DFT results

crystal & space group & observed & functional & remark & result \\
\hline
Ag4CuPd3O8 & C2/m & - & r2SCAN+U & - & formation energy per atom -0.5 eV atom⁻¹ \\
Cs4AuBr3 & Cmmm & - & r2SCAN+SOC & - & hole-band spin splitting 0.00 meV; spin-splitting parameter α of the valence band 0.00 eV Å; CB spin splitting 0.00 meV; spin-splitting parameter α of the conduction band 0.00 eV Å \\
Pd6AgZn5 & Immm & - & r²SCAN & - & formation energy per atom -0.5 eV atom⁻¹ \\
Pr4C2Cl5 & Immm & - & r²SCAN & - & free-carrier plasma energy without interband screening 1.97 eV; minimum unscreened plasma energy over polarizations 0.40 eV; first (lowest) plasmon energy 1.22 eV; above-plasmon transparency window width 0.49 eV; α_s (opaque sample) 70 %; visible light transmittance of a 10 nm film 53 % \\
KZnPS4 & P21/m & - & r2SCAN+rVV10 & - & electron effective mass for density of states calculations 1.9 m0; electron effective density of states (Nc) at 300 K 6.7e+19 per cm³; energy offset of the second conduction band from the first 0.41 eV; valence-band hole effective mass 1.5 m0; hole DOS mass m_dh 2.1 m0; VB effective density of states at 300 K 7.7e+19 per cm³ \\
Ca3Zn3Te2O12 & Ia-3d & - & r²SCAN & - & electron effective mass for density of states calculations 0.39 m0; electron effective density of states (Nc) at 300 K 6.1e+18 per cm³; energy offset of the second conduction band from the first 1.18 eV; valence-band hole effective mass 7.3 m0; hole DOS mass m_dh 8.4 m0; VB effective density of states at 300 K 6.1e+20 per cm³ \\
Sc7Ga2Te2 & Imm2 & - & r²SCAN & - & occupation n_3d per Sc atom 1.9; E_F-referenced center of mass of the occupied Sc 3d partial DOS -1.51 eV; occupation n_4s per Ga atom 1.3; E_F-referenced center of mass of the occupied Ga 4s partial DOS -6.52 eV; occupation n_4p per Ga atom 2.9; E_F-referenced center of mass of the occupied Ga 4p partial DOS -1.83 eV \\
CaY3 & P-6m2 & - & r²SCAN & - & ε_2^inter(0.5 eV) 49; ε_2^inter(0.75 eV) 32; ε_2^inter(1 eV) 26; ε_2^inter(1.25 eV) 20; ε_2^inter(1.5 eV) 21; ε_2^inter(2 eV) 17 \\
Y2Cu(SO4)2(TeO3)2 & P-1 & - & r²SCAN & - & compression modulus 59 GPa \\
Sr3Mg7Zn4 & C2/m & - & r²SCAN & - & plasma energy 3.73 eV; Fermi velocity v_F (rms) 4.83 ×10⁵ m/s; ρ_0 × λ 18.5 ×10⁻¹⁶ Ω m²; plasma frequency along the direction where it is lowest 3.11 eV; maximum Drude plasma frequency 4.53 eV; best-axis ρλ 13.3 ×10⁻¹⁶ Ω m² \\
Hf4AlC2Bi & P-6m2 & - & r²SCAN & - & free-carrier plasma energy without interband screening 4.47 eV; minimum unscreened plasma energy over polarizations 1.95 eV; first (lowest) plasmon energy 18.74 eV; α_s (opaque sample) 43 %; visible light transmittance of a 10 nm film 28 %; bandwidth of hyperbolic dispersion 0.00 eV \\
YRh2Ge2 & P4/nmm & - & r²SCAN & - & occupation n_4d per Y atom 1.9; E_F-referenced center of mass of the occupied Y 4d partial DOS -2.64 eV; occupation n_4d per Rh atom 8.4; E_F-referenced center of mass of the occupied Rh 4d partial DOS -2.95 eV; occupation n_4s per Ge atom 1.3; E_F-referenced center of mass of the occupied Ge 4s partial DOS -9.42 eV \\
LaRhPdP2 & P4/nmm & - & r²SCAN & - & electronic density of states at the Fermi level N(E_F) 0.36 per eV per atom \\
Ag5MnTe6 & C2/m & - & HSE06 & - & theoretical bandgap 0.0 eV \\
K3Ge2Nb3O13 & P-62m & - & r²SCAN & - & first-neighbor distance r(Ge–O) 1.72 Å; first-neighbor distance r(Nb–O) 1.95 Å; first-neighbor distance r(K–O) 2.69 Å \\
Ba4SrAu2O8 & I4/mmm & - & r²SCAN & - & average Bader volume per Ba atom 22.4 Å3; average Bader volume per Sr atom 17.3 Å3; average Bader volume per Au atom 17.8 Å3; average Bader volume per O atom 14.1 Å3 \\
FeCrO3 & R-3 & FeCrO3 (R-3c): density 5 g/cm³ & r2SCAN+U & - & G 103 GPa; E-modulus 267 GPa; Poisson ratio (ν) 0.30; mass density 5.21 g/cc; B 221 GPa; universal elastic anisotropy (A_U) 0.06 \\
HfZrPd & P4/mmm & - & r²SCAN & - & 450 nm reflectance 55 %; 550 nm reflectance 61 %; 633 nm reflectance 62 %; 650 nm reflectance 61 % \\
Sc2ZrO & Cmmm & - & r²SCAN & - & C44 58.7 GPa; C55 51.3 GPa; C66 54.4 GPa \\
LaYPd5Ga2 & P4/mmm & - & r²SCAN & - & ε_2^inter(0.5 eV) 62; ε_2^inter(0.75 eV) 37; ε_2^inter(1 eV) 25; ε_2^inter(1.25 eV) 21; ε_2^inter(1.5 eV) 21; ε_2^inter(2 eV) 20 \\
Mo2Rh3Pt3 & Pm & - & r²SCAN & metallic, and in good metals electrons carry most of the heat & Pugh ratio (K/G) 2.85; longitudinal sound velocity 5.25 km/s; transverse sound velocity 2.57 km/s; average sound velocity 2.89 km/s; θ_Debye 351 K; minimum phonon thermal conductivity 0.97 W/(m·K) \\
Cs3KSb2O5 & Cm & - & HSE06 & - & theoretical bandgap 3.5 eV \\
C9H4N3OSTl & P21/c & - & r2SCAN+rVV10 shifted to the HSE06 gap & - & optical absorption edge at 1 μm⁻¹ (direct transitions only) 3.17 eV; theoretical onset–gap separation (E_onset − E_gap) 0.29 eV; optical absorption edge at 10 μm⁻¹ (direct transitions only) 3.52 eV; coefficient of direct absorption for 589 nm light 0.00 per μm; η_max of an ideal 0.5 μm thick solar cell (direct transitions only) 2.4 % \\
C2H8ONI & P-1 & - & r2SCAN+rVV10 & - & electron effective mass 0.66 m0 \\